Relaxed structures from a DFT study of interstitial Ag near the interface of amorphous Al2O3 on amorphous InGaZn4O7

They can include metastable forms and reference structures, such as a clean host or a free molecule. Learned potentials proposed many of the starting structures, and made any amorphous part.

A periodic cell (AgAl52Ga11In11O155Zn44, charge +2, net moment 1 μB), relaxed in r2SCAN:
274
Lattice="11 0 0 0 11 0 0 0 25.5228" pbc="T T T"
Al 3.625 1.335 0.018
Zn 3.536 4.349 0.045
Zn 0.558 1.317 0.175
O 5.494 3.861 0.178
O 8.566 7.731 0.186
Al 10.682 4.55 0.351
Zn 2.248 6.951 0.392
Zn 5.095 8.636 0.408
Ga 6.651 0.482 0.518
Zn 10.517 7.874 0.45
O 7.01 9.712 0.59
In 7.571 5.806 0.685
O 3.21 8.826 0.793
Zn 8.617 2.31 1.4
O 2.985 5.565 1.435
O 6.019 7.187 1.443
O 3.933 1.877 1.676
O 10.422 1.553 1.806
O 6.875 1.361 2.115
O 7.753 3.975 2.064
O 10.842 4.445 2.145
O 0.882 7.579 2.093
In 7.749 8.436 2.13
In 5.697 3.178 2.255
Zn 4.457 6.497 2.359
Zn 1.345 5.669 2.567
O 8.705 6.59 2.581
Zn 2.366 8.882 2.613
Zn 10.687 10.879 2.725
Ga 3.052 0.948 3.018
O 9.547 9.342 2.955
O 1.663 10.675 2.994
Zn 0.329 2.747 3.161
O 4.877 4.861 3.302
Zn 10.487 7.659 3.506
In 8.951 4.795 3.627
O 3.804 7.895 3.598
O 6.966 9.59 3.652
Zn 6.319 0.607 3.828
O 2.155 2.406 3.808
O 4.397 10.964 3.788
O 5.459 2.488 4.369
O 1.951 5.45 4.432
Zn 5.257 8.968 4.39
In 3.437 3.833 4.624
Ga 8.668 10.019 4.596
O 10.204 3.353 4.713
O 10.299 0.174 4.754
Zn 5.76 5.748 4.787
O 0.954 8.403 4.824
O 9.96 6.321 5.033
Zn 2.615 7.278 5.034
Zn 1.082 10.367 5.031
O 7.687 0.454 5.331
O 7.574 4.997 5.262
O 6.383 7.382 5.51
Zn 4.311 0.544 5.657
In 0.379 4.83 5.731
O 8.933 8.665 5.831
Zn 9.439 1.587 5.864
Ga 8.155 6.864 5.871
O 2.438 0.241 6.123
In 6.454 3.242 6.135
O 4.654 4.663 6.053
O 5.07 9.762 6.174
O 1.827 3.578 6.647
In 10.798 7.997 6.559
O 3.281 7.714 6.787
Zn 1.515 1.655 6.942
Zn 6.66 10.792 6.863
O 5.414 1.466 7.01
O 8.21 2.467 7.121
Zn 5.337 8.114 7.138
Zn 2.847 9.605 7.305
O 0.581 6.182 7.402
O 10.721 1.476 7.569
O 0.839 9.418 7.591
O 8.714 6.849 7.708
Zn 4.677 5.115 7.918
O 6.239 4.028 8.19
Zn 2.34 6.823 8.178
O 6.814 9.68 8.422
Zn 4.224 1.23 8.512
Zn 9.718 2.865 8.486
Ga 1.969 3.843 8.493
O 5.61 6.757 8.455
Zn 0.065 10.845 8.597
Zn 6.993 2.316 8.704
Zn 7.306 5.62 8.73
O 3.828 10.349 8.831
O 2.564 2.141 8.9
Zn 10.245 5.742 8.875
O 3.122 5.137 9.081
In 8.35 8.469 9.089
O 8.799 4.47 9.261
O 0.401 4.036 9.406
O 9.525 10.106 9.673
O 2.38 7.705 9.84
O 5.694 1.425 9.884
Zn 5.685 10.283 9.974
O 8.588 2.043 10.076
O 10.384 7.143 10.225
O 1.109 0.019 10.278
Zn 5.545 7.276 10.294
O 7.522 7.061 10.392
In 2.792 9.655 10.542
Ga 8.497 0.327 10.688
In 2.147 1.742 10.966
Ga 8.408 3.731 10.973
Ga 1.036 7.281 10.972
O 4.736 8.879 11.037
Zn 3.494 5.163 11.078
Ga 5.407 2.496 11.332
O 7.117 10.386 11.336
O 6.618 3.904 11.359
Zn 0.366 4.399 11.351
Zn 10.772 9.959 11.354
O 3.722 3.256 11.53
O 3.515 0.335 11.691
Zn 8.945 6.918 11.735
O 9.565 4.932 11.802
O 4.903 6.215 11.916
O 1.69 5.785 11.986
O 1.161 8.792 12.008
O 0.618 2.623 12.112
O 9.595 0.265 12.21
Zn 6.384 5.307 12.74
Zn 4.762 8.076 12.731
O 9.319 8.543 12.761
Ga 10.129 1.817 12.993
O 8.533 2.781 13.043
Zn 7.886 9.795 13.005
O 5.626 1.645 13.088
Al 4.082 0.621 13.304
O 7.948 6.154 13.603
Zn 10.973 8.566 13.7
Zn 9.308 4.825 13.75
Al 2.016 6.119 13.785
O 3.083 7.614 13.862
Zn 4.236 3.315 13.961
O 3.048 1.763 14.054
Ga 7.08 2.368 14.122
Zn 1.431 2.804 14.126
O 6.288 8.365 14.095
O 4.223 10.097 14.226
O 6.161 4.044 14.326
O 2.756 4.58 14.308
O 0.516 6.838 14.412
O 10.979 1.43 14.511
O 10.819 4.079 14.467
O 1.165 9.833 14.622
O 7.196 10.671 14.612
Al 2.757 9.148 14.812
Al 7.623 7.337 14.892
Ag 4.798 7.089 15.141
Al 5.725 9.873 15.273
Al 0.296 0.085 15.525
O 7.771 1.893 15.806
O 8.908 7.863 15.92
Al 8.112 0.177 16.02
O 9.693 10.419 15.952
O 4.573 3.142 16.089
Al 5.962 4.605 16.078
O 6.597 6.415 16.063
Al 10.848 3.882 16.183
Al 2.936 4.324 16.226
Al 0.456 6.701 16.181
O 1.52 3.198 16.308
O 4.38 5.477 16.298
O 2.01 5.955 16.412
O 3.127 8.757 16.442
O 5.33 0.188 16.557
O 10.256 5.523 16.734
O 6.192 8.878 16.701
O 7.514 4.25 16.927
O 0.914 0.513 17.033
O 0.392 8.262 17.041
Al 9.753 8.957 16.971
Al 4.837 1.774 17.157
O 9.854 2.987 17.255
Al 8.004 2.59 17.512
Al 1.62 1.946 17.597
Al 8.731 5.348 17.647
Al 3.405 6.172 17.736
O 7.708 10.93 17.739
Al 2.003 8.746 17.778
Al 6.373 7.469 17.858
O 3.295 1.509 17.985
Al 6.046 10.226 18
O 3.129 4.457 18.118
O 6.19 2.426 18.175
O 5.01 6.51 18.527
O 7.768 6.564 18.488
O 2.464 7.295 18.663
O 9.513 9.419 18.672
O 2.229 10.057 18.895
O 8.807 1.86 19.03
O 1.069 2.849 19.005
O 5.977 8.802 19.111
Al 8.949 0.104 19.244
Al 10.207 3.037 19.154
O 9.171 4.549 19.192
O 5.127 0.161 19.34
Al 3.352 0.352 19.33
Al 2.513 4.053 19.727
Al 5.771 3.055 19.758
O 6.469 4.657 20.093
O 1.112 5.309 20.054
Al 9.993 8.499 20.084
O 3.988 2.973 20.216
Al 8.144 5.606 20.206
Al 5.199 5.877 20.168
O 0.715 8.401 20.202
O 10.68 0.251 20.284
Al 1.968 6.994 20.359
O 9.264 7.006 20.458
Al 1.182 10.139 20.465
Al 5.037 8.594 20.606
O 7.79 10.768 20.569
O 3.575 5.497 20.665
Al 6.151 0.293 20.902
O 2.461 0.404 20.852
O 10.482 3.033 20.985
O 3.314 8.294 21.008
O 6.024 2.031 21.179
O 5.874 7.12 21.225
Al 0.479 4.42 21.425
Al 10.748 1.426 21.695
O 9.53 9.166 21.671
O 5.303 9.947 21.67
Al 4.407 2.541 21.923
O 2.104 3.792 21.968
O 8.361 5.545 22.05
O 1.822 6.622 22.154
Al 9.021 7.296 22.21
Al 8.429 10.463 22.255
O 0.95 10.06 22.403
O 9.239 1.111 22.543
Al 3.264 5.3 22.52
Al 2.36 0.294 22.634
O 4.012 1.084 22.811
O 4.717 4.044 22.837
Al 2.978 8.033 22.781
O 1.081 1.609 22.942
O 6.847 0.281 23
O 10.747 4.827 22.989
O 7.628 7.931 23.029
Al 5.976 7.195 23.127
O 4.212 6.781 23.176
O 10.432 7.478 23.297
O 7.537 3.362 23.411
Al 8.929 4.573 23.372
Al 10.624 9.291 23.411
Al 5.078 10.512 23.412
O 3.265 9.802 23.506
Al 7.895 1.643 23.554
Al 1.632 3.247 23.742
Al 0.809 6.337 23.68
O 8.978 9.931 23.925
Al 6.035 4.2 24.034
O 2.259 5.046 24.074
O 5.747 8.835 24.118
O 6.548 5.857 24.236
O 1.936 7.832 24.249
Al 7.711 8.873 24.577
O 3.028 2.711 24.707
Al 2.123 9.543 25.025
O 5.053 0.374 25.107
O 0.399 3.145 25.095
O 0.303 9.512 25.125
O 9.064 4.7 25.153
O 8.015 1.457 25.277
O 0.344 6.118 25.448
O 2.179 0.307 25.47

A periodic cell (AgAl52Ga11In11O155Zn44, charge +3), relaxed in r2SCAN:
274
Lattice="11 0 0 0 11 0 0 0 25.5228" pbc="T T T"
Al 3.618 1.356 0.023
Zn 3.539 4.369 0.052
Zn 0.549 1.332 0.174
O 5.497 3.881 0.175
O 8.557 7.741 0.187
Al 10.672 4.57 0.361
Zn 2.249 6.952 0.379
Zn 5.09 8.651 0.41
Ga 6.65 0.495 0.512
Zn 10.51 7.889 0.451
O 7.001 9.724 0.595
In 7.558 5.815 0.676
O 3.205 8.832 0.793
Zn 8.619 2.328 1.393
O 2.983 5.579 1.445
O 6.019 7.198 1.444
O 3.93 1.9 1.682
O 10.421 1.571 1.815
O 6.876 1.379 2.11
O 7.753 3.991 2.066
O 0.879 7.592 2.093
In 7.749 8.445 2.129
In 5.699 3.188 2.247
O 10.836 4.463 2.158
Zn 4.46 6.507 2.356
Zn 1.343 5.689 2.571
O 8.721 6.612 2.599
Zn 2.365 8.882 2.612
Zn 10.688 10.892 2.718
Ga 3.054 0.958 3.013
O 9.548 9.356 2.96
O 1.667 10.685 2.988
Zn 0.339 2.764 3.162
O 4.896 4.872 3.301
Zn 10.484 7.665 3.497
In 8.964 4.806 3.622
O 3.803 7.895 3.605
O 6.969 9.585 3.664
Zn 6.336 0.594 3.801
O 2.158 2.409 3.831
O 4.408 10.961 3.763
O 5.431 2.479 4.381
O 1.951 5.457 4.44
Zn 5.244 8.987 4.375
In 3.45 3.855 4.607
Ga 8.683 10.02 4.599
O 10.219 3.369 4.725
O 10.316 0.178 4.758
Zn 5.778 5.768 4.784
O 0.978 8.412 4.817
Zn 2.632 7.272 5.049
Zn 1.109 10.378 5.004
O 9.973 6.341 5.053
O 7.692 0.457 5.314
O 7.588 5.004 5.263
O 6.409 7.395 5.516
Zn 4.347 0.603 5.614
Zn 9.444 1.609 5.824
In 0.384 4.854 5.751
Ga 8.181 6.876 5.877
O 8.953 8.683 5.858
O 4.665 4.678 6.048
O 2.467 0.276 6.092
In 6.46 3.258 6.117
O 5.025 9.763 6.173
In 10.829 8.013 6.55
O 1.837 3.619 6.676
Zn 1.527 1.707 6.842
O 3.303 7.678 6.812
Zn 6.66 10.771 6.827
O 5.45 1.462 7.014
O 8.219 2.468 7.098
Zn 5.363 8.097 7.123
Zn 2.938 9.618 7.211
O 0.577 6.205 7.447
O 10.757 1.502 7.533
O 0.924 9.393 7.592
O 8.721 6.84 7.723
Zn 4.673 5.115 7.916
O 6.231 4.004 8.188
Zn 2.33 6.864 8.229
Zn 9.728 2.867 8.435
O 6.839 9.66 8.384
Zn 4.226 1.245 8.483
Ga 1.982 3.863 8.521
O 5.644 6.742 8.45
Zn 0.111 10.854 8.491
Zn 6.979 2.271 8.652
Zn 7.32 5.591 8.669
O 3.872 10.352 8.787
O 2.615 2.181 8.94
Zn 10.269 5.757 8.934
O 3.137 5.164 9.113
In 8.347 8.442 9.094
O 8.819 4.458 9.213
O 0.431 4.058 9.454
O 9.58 10.082 9.607
O 5.712 1.375 9.873
O 2.3 7.703 9.926
Zn 5.699 10.257 9.913
O 8.624 1.997 10.035
O 1.171 0.026 10.189
Zn 5.577 7.227 10.295
O 7.537 7.055 10.426
O 10.325 7.116 10.372
In 2.823 9.652 10.45
Ga 8.524 0.279 10.61
Ga 8.428 3.69 10.894
In 2.185 1.735 10.971
O 4.741 8.855 10.981
Zn 3.481 5.149 11.105
Ga 0.997 7.248 11.094
Zn 10.874 10.014 11.212
Ga 5.441 2.43 11.329
O 6.651 3.831 11.332
O 7.171 10.294 11.257
Zn 0.411 4.344 11.411
O 3.773 3.234 11.596
O 3.482 0.271 11.71
O 9.586 4.803 11.789
Zn 8.891 6.817 11.81
O 4.907 6.197 11.918
O 0.617 2.527 12.116
O 1.702 5.766 12.073
O 0.989 8.775 12.105
O 9.585 0.118 12.196
Zn 6.37 5.222 12.697
Zn 4.698 8.082 12.672
Ga 10.133 1.695 12.975
Zn 7.883 9.896 12.981
O 5.638 1.53 13.058
O 8.539 2.647 13.071
Al 4.063 0.566 13.318
O 8.957 8.325 13.344
O 7.961 5.986 13.521
Zn 9.266 4.597 13.719
Zn 10.858 8.582 13.751
Zn 4.213 3.293 13.853
Al 2.009 6.078 13.914
O 3.19 7.537 13.981
O 3.062 1.732 14.071
Ga 7.059 2.264 14.122
O 6.205 8.313 14.097
Zn 1.417 2.726 14.168
O 6.137 3.943 14.271
O 2.785 4.532 14.316
O 4.193 10.059 14.27
O 0.502 6.87 14.422
O 10.965 1.348 14.509
O 10.861 4.063 14.47
Al 7.883 7.405 14.64
O 7.161 10.64 14.641
O 1.163 9.775 14.68
Al 2.755 9.095 14.89
Ag 4.976 6.998 15.035
Al 5.686 9.871 15.325
Al 0.274 0.027 15.56
O 7.757 1.872 15.823
O 6.647 6.384 15.796
O 9.657 10.344 15.947
Al 8.097 0.157 16.05
Al 5.99 4.56 16.006
O 4.586 3.187 16.114
O 8.89 7.713 16.06
Al 10.872 3.885 16.191
Al 2.97 4.314 16.205
O 4.431 5.547 16.221
Al 0.449 6.721 16.191
O 1.543 3.192 16.304
O 2.044 5.989 16.29
O 3.136 8.696 16.514
O 5.316 0.208 16.576
O 6.152 8.876 16.738
O 10.316 5.506 16.772
O 7.545 4.294 16.862
Al 9.719 8.91 17.015
O 0.878 0.504 17.058
O 0.381 8.268 17.069
Al 4.839 1.805 17.177
O 9.87 2.966 17.233
Al 8.024 2.63 17.506
Al 1.604 1.94 17.593
Al 8.731 5.428 17.605
Al 3.402 6.269 17.659
Al 1.975 8.763 17.828
O 7.696 10.925 17.761
O 3.284 1.529 17.978
Al 6.364 7.57 17.96
Al 6.027 10.276 18.037
O 3.145 4.545 18.055
O 6.206 2.475 18.168
O 4.993 6.571 18.499
O 7.729 6.591 18.471
O 2.416 7.279 18.658
O 9.495 9.43 18.692
O 2.238 10.084 18.916
O 8.807 1.881 19.023
O 1.079 2.893 18.976
Al 10.205 3.065 19.141
O 9.144 4.569 19.142
O 5.969 8.868 19.168
Al 8.945 0.126 19.262
O 5.121 0.225 19.355
Al 3.344 0.397 19.35
Al 2.514 4.103 19.66
Al 5.766 3.086 19.759
O 6.45 4.696 20.077
O 1.107 5.309 20.054
Al 5.176 5.913 20.148
Al 9.988 8.515 20.099
O 3.971 3.016 20.179
Al 8.135 5.609 20.196
O 0.71 8.419 20.196
O 10.67 0.267 20.289
Al 1.962 6.995 20.366
O 9.236 7.025 20.444
Al 1.175 10.16 20.482
O 3.553 5.529 20.648
Al 5.009 8.63 20.644
O 7.776 10.801 20.58
Al 6.145 0.339 20.943
O 2.438 0.447 20.863
O 10.489 3.048 20.967
O 3.288 8.318 21.011
O 5.991 2.078 21.189
O 5.849 7.146 21.219
Al 0.503 4.414 21.434
Al 10.739 1.446 21.698
O 9.521 9.182 21.677
O 5.271 9.991 21.682
Al 4.35 2.586 21.911
O 2.124 3.796 21.997
O 8.365 5.548 22.04
O 1.808 6.63 22.156
Al 9.006 7.304 22.206
Al 8.422 10.483 22.259
O 0.94 10.077 22.406
O 9.231 1.132 22.545
Al 3.256 5.322 22.527
Al 2.344 0.324 22.647
O 3.99 1.122 22.815
O 4.705 4.079 22.829
Al 2.956 8.057 22.786
O 6.832 0.313 22.989
O 1.06 1.63 22.959
O 10.753 4.824 22.991
O 7.615 7.941 23.025
Al 5.961 7.213 23.129
O 4.196 6.811 23.174
O 10.418 7.487 23.293
O 7.532 3.383 23.409
Al 8.931 4.583 23.37
Al 10.611 9.303 23.415
Al 5.057 10.541 23.423
O 3.25 9.827 23.514
Al 7.887 1.666 23.553
Al 0.795 6.349 23.684
Al 1.623 3.271 23.763
O 8.961 9.946 23.927
Al 6.027 4.218 24.023
O 2.255 5.075 24.09
O 5.74 8.858 24.117
O 6.534 5.875 24.231
O 1.916 7.853 24.25
Al 7.699 8.883 24.577
O 3.02 2.734 24.721
Al 2.112 9.561 25.035
O 5.047 0.397 25.11
O 0.394 3.164 25.116
O 0.289 9.532 25.129
O 9.058 4.716 25.153
O 8.012 1.472 25.275
O 2.174 0.324 25.482
O 0.333 6.135 25.453

A periodic cell (AgAl52Ga11In11O155Zn44, charge +1), relaxed in r2SCAN:
274
Lattice="11 0 0 0 11 0 0 0 25.5228" pbc="T T T"
Al 3.637 1.332 0.02
Zn 3.546 4.351 0.041
Zn 0.573 1.321 0.172
O 5.505 3.859 0.18
O 8.578 7.73 0.183
Al 10.695 4.549 0.345
Zn 2.254 6.953 0.396
Zn 5.102 8.626 0.404
Ga 6.658 0.478 0.523
Zn 10.527 7.87 0.451
O 7.023 9.709 0.587
In 7.583 5.801 0.691
O 3.218 8.826 0.794
Zn 8.625 2.3 1.408
O 2.992 5.564 1.433
O 6.021 7.184 1.442
O 3.945 1.866 1.679
O 10.435 1.547 1.802
O 6.883 1.35 2.123
O 7.764 3.964 2.066
O 10.855 4.439 2.137
O 0.887 7.575 2.1
In 7.758 8.432 2.129
In 5.707 3.175 2.264
Zn 4.464 6.492 2.366
Zn 1.354 5.664 2.574
O 8.693 6.575 2.567
Zn 2.376 8.882 2.62
Zn 10.694 10.874 2.729
Ga 3.059 0.944 3.026
O 9.555 9.335 2.953
O 1.667 10.672 2.999
Zn 0.333 2.745 3.164
O 4.875 4.856 3.306
Zn 10.499 7.661 3.527
In 8.956 4.792 3.636
O 3.808 7.891 3.601
O 6.97 9.588 3.646
Zn 6.313 0.608 3.849
O 2.162 2.407 3.799
O 4.396 10.964 3.805
O 5.481 2.491 4.365
O 1.955 5.444 4.439
Zn 5.281 8.937 4.412
In 3.435 3.821 4.64
Ga 8.661 10.019 4.597
O 10.213 3.349 4.712
O 10.291 0.174 4.752
Zn 5.757 5.737 4.802
O 0.95 8.403 4.84
O 9.961 6.304 5.018
Zn 2.615 7.277 5.041
Zn 1.069 10.367 5.051
O 7.573 4.991 5.263
O 7.682 0.441 5.353
O 6.376 7.373 5.523
Zn 4.298 0.506 5.688
In 0.387 4.816 5.745
O 8.935 8.648 5.806
Zn 9.449 1.569 5.896
Ga 8.151 6.854 5.876
O 2.425 0.227 6.139
In 6.452 3.225 6.148
O 4.652 4.652 6.059
O 5.097 9.749 6.173
In 10.785 8.004 6.58
O 1.832 3.557 6.668
O 3.275 7.718 6.789
Zn 6.654 10.795 6.903
O 5.387 1.458 7.018
Zn 1.529 1.629 7.012
O 8.223 2.472 7.125
Zn 5.345 8.136 7.191
Zn 2.804 9.585 7.336
O 0.572 6.191 7.385
O 10.719 1.463 7.6
O 0.8 9.452 7.598
O 8.711 6.856 7.706
Zn 4.675 5.104 7.926
O 6.246 4.031 8.182
Zn 2.34 6.791 8.165
O 6.797 9.647 8.442
Zn 9.739 2.868 8.523
Ga 1.975 3.798 8.531
O 5.585 6.748 8.48
Zn 4.216 1.208 8.561
Zn 7.029 2.336 8.717
Zn 0.082 10.861 8.685
Zn 7.294 5.628 8.759
O 3.837 10.303 8.822
Zn 10.222 5.742 8.855
O 2.541 2.101 8.961
O 3.109 5.131 9.067
In 8.367 8.474 9.122
O 8.782 4.468 9.28
O 0.379 4.063 9.374
O 9.515 10.128 9.705
O 2.333 7.711 9.805
O 5.733 1.44 9.861
Zn 5.649 10.254 10.027
O 8.598 2.05 10.101
O 10.34 7.164 10.184
Zn 5.53 7.253 10.335
O 1.135 0.023 10.365
O 7.505 7.058 10.389
In 2.804 9.622 10.559
Ga 8.482 0.338 10.733
Ga 0.99 7.301 10.945
Ga 8.401 3.734 11.007
In 2.182 1.729 11.144
Zn 3.469 5.196 11.066
O 4.722 8.816 11.106
Ga 5.407 2.522 11.29
Zn 0.333 4.427 11.328
O 3.738 3.298 11.45
O 6.609 3.929 11.356
Zn 10.757 9.979 11.426
O 7.084 10.41 11.354
O 3.719 0.308 11.519
Zn 8.911 6.919 11.739
O 9.539 4.967 11.82
O 1.662 5.806 11.947
O 4.888 6.176 11.952
O 1.131 8.778 12.01
O 0.516 2.658 12.064
O 9.575 0.278 12.243
O 9.298 8.557 12.72
Zn 6.345 5.264 12.797
Zn 4.79 7.988 12.844
Ga 10.088 1.844 13.002
O 8.481 2.787 13.031
Zn 7.772 9.716 13.017
O 5.564 1.722 13.096
Al 4.087 0.616 13.188
O 2.812 1.734 13.532
O 7.888 6.175 13.627
Al 2.045 6.163 13.741
Zn 10.909 8.52 13.731
Zn 9.257 4.872 13.77
O 3.032 7.686 13.787
Zn 4.156 3.261 13.894
Zn 1.363 2.878 14.116
O 6.335 8.441 14.059
Ga 7.061 2.342 14.151
O 2.711 4.577 14.238
O 4.192 10.177 14.206
O 6.183 4.019 14.415
O 0.541 6.821 14.432
O 10.933 1.482 14.53
O 10.732 4.091 14.488
O 1.09 9.864 14.569
O 7.168 10.771 14.597
Al 2.703 9.214 14.719
Al 7.596 7.407 14.9
Al 5.716 9.894 15.239
Al 0.274 0.12 15.51
Ag 4.52 7.345 15.577
O 7.788 1.914 15.826
O 4.132 2.804 15.839
O 8.977 7.916 15.831
Al 8.098 0.192 16.028
Al 6.179 4.842 16.029
O 9.687 10.457 15.987
O 6.709 6.523 16.139
Al 10.807 3.869 16.195
Al 2.985 4.242 16.166
Al 0.542 6.671 16.197
O 1.469 3.221 16.3
O 4.503 5.259 16.299
O 2.126 5.952 16.385
O 3.051 8.91 16.383
O 5.305 0.174 16.563
O 6.261 8.928 16.684
O 10.322 5.529 16.786
O 7.607 4.289 16.941
Al 9.79 8.959 16.95
O 0.947 0.521 17.004
Al 4.739 1.763 17.074
O 0.417 8.234 17.058
O 9.856 2.957 17.29
Al 7.99 2.608 17.511
Al 1.619 1.964 17.588
Al 8.788 5.394 17.685
Al 3.485 6.059 17.723
Al 6.422 7.463 17.824
Al 2.026 8.728 17.779
O 7.699 10.966 17.757
O 3.274 1.505 18.036
Al 6.043 10.241 17.988
O 6.1 2.496 18.064
O 3.128 4.378 18.12
O 5.07 6.468 18.511
O 7.812 6.591 18.544
O 2.546 7.262 18.622
O 9.518 9.414 18.661
O 2.246 10.035 18.902
O 1.054 2.832 19.021
O 8.755 1.881 19.065
O 5.961 8.795 19.079
Al 8.936 0.109 19.23
Al 10.194 3.028 19.165
O 9.206 4.563 19.219
O 5.14 0.159 19.349
Al 3.362 0.335 19.335
Al 5.745 3.049 19.701
Al 2.501 4.017 19.721
O 1.132 5.307 20.042
O 6.484 4.633 20.088
Al 10.014 8.488 20.071
O 3.986 2.971 20.234
Al 8.158 5.611 20.217
Al 5.229 5.865 20.16
O 0.741 8.387 20.174
O 10.688 0.252 20.278
Al 2.015 6.978 20.328
O 9.325 6.983 20.484
Al 1.192 10.13 20.456
Al 5.055 8.588 20.59
O 7.801 10.748 20.57
O 3.595 5.503 20.658
Al 6.164 0.288 20.894
O 2.469 0.391 20.855
O 10.482 3.035 21.001
O 3.334 8.289 20.998
O 6.047 2.03 21.135
O 5.897 7.117 21.215
Al 0.478 4.434 21.414
Al 10.763 1.425 21.69
O 9.553 9.162 21.665
O 5.326 9.934 21.668
Al 4.453 2.534 21.914
O 2.098 3.802 21.964
O 8.35 5.553 22.063
O 1.837 6.625 22.142
Al 9.044 7.298 22.216
Al 8.446 10.457 22.248
O 0.964 10.051 22.4
O 9.257 1.104 22.545
Al 3.275 5.297 22.506
Al 2.378 0.29 22.628
O 4.038 1.08 22.8
O 4.732 4.037 22.838
Al 2.991 8.028 22.768
O 1.1 1.602 22.938
O 6.859 0.285 22.995
O 10.749 4.846 22.98
O 7.643 7.935 23.025
Al 5.993 7.193 23.118
O 4.228 6.779 23.166
O 10.447 7.483 23.309
O 7.55 3.358 23.415
Al 8.938 4.576 23.37
Al 10.639 9.292 23.41
Al 5.094 10.509 23.405
O 3.28 9.801 23.501
Al 7.913 1.638 23.556
Al 1.65 3.244 23.73
Al 0.826 6.338 23.674
O 8.991 9.93 23.921
Al 6.048 4.2 24.036
O 2.275 5.045 24.068
O 5.761 8.832 24.117
O 6.557 5.858 24.239
O 1.957 7.829 24.245
Al 7.723 8.872 24.576
O 3.039 2.707 24.707
Al 2.138 9.54 25.02
O 5.064 0.372 25.104
O 0.41 3.145 25.081
O 0.318 9.508 25.125
O 9.076 4.701 25.151
O 8.024 1.452 25.28
O 0.36 6.117 25.444
O 2.191 0.304 25.465
